Calculated properties

ZrC (Fm-3m), palladium diffusing interstitially by r²SCAN => Bader charge of Pd (at the transition state) -0.37 e, magnetic moment of Pd (at the transition state) 0 μB, relaxation volume (at the transition state) 24.8 Å³, shortest Pd-C distance (at the transition state) 1.98 Å, shortest Pd-Zr distance (at the transition state) 2.24 Å
Nb4N3 (I4/mmm), interstitial Pd by r²SCAN => Bader charge of Pd -1.12 e, magnetic moment of Pd 0 μB, relaxation volume 15.5 Å³, shortest Pd-Nb distance 2.40 Å, shortest Pd-N distance 3.08 Å
IrSi (Pnma), palladium diffusion via vacancies, substitutional on the Ir site, paired with an Ir vacancy, b < a < c setting by r²SCAN => Bader charge of Pd (in the lowest state) -0.55 e, magnetic moment of Pd (in the lowest state) 0 μB, relaxation volume (in the lowest state) -3.1 Å³, shortest Pd-Si distance (in the lowest state) 2.43 Å, shortest Pd-Ir distance (in the lowest state) 2.80 Å
Ti2AlN (P63/mmc), Pd migration by the interstitial mechanism by r²SCAN => Bader charge of Pd (in the lowest state) -3.09 e, magnetic moment of Pd (in the lowest state) 0 μB, relaxation volume (in the lowest state) 14.7 Å³, shortest Pd-Al distance (in the lowest state) 2.24 Å, shortest Pd-Ti distance (in the lowest state) 2.82 Å
bare (111)-oriented palladium surface, surface Pd atom (bonded to 9 Pd, and to N and Si of the adsorbate; 0.1 Å above the adsorbate-free surface's top heavy atom) beside reacted SiH(NMe2)3 (split into C6H18N3Si (on Pd) and H (on Pd)), coverage = 0.95/nm2 by r2SCAN on r2SCAN+rVV10 geometries (remark: other products may be lower) => Bader charge of Pd (ground state) 0.06 e, Bader charge of Pd (with the core hole, counting its charge) 0.22 e
ZrN (Fm-3m), palladium diffusion via vacancies, replacing nitrogen, with a nitrogen-site vacancy as its partner by r²SCAN => Bader charge of Pd (at the transition state) -1.36 e, magnetic moment of Pd (at the transition state) 0 μB, relaxation volume (at the transition state) 22.2 Å³, shortest Pd-N distance (at the transition state) 2.15 Å, shortest Pd-Zr distance (at the transition state) 2.48 Å
interstitial Pd in amorphous ZrB2, geometry-optimized from the largest cavities, site average by r²SCAN (remark: a learned potential made the glass) => Bader charge of Pd (at the easiest hop's saddle) -0.81 e, Bader volume of Pd (at the easiest hop's saddle) 18.6 Å³, magnetic moment of Pd (at the easiest hop's saddle) 0 μB, distance from Pd to its nearest atom (at the easiest hop's saddle) 2.05 Å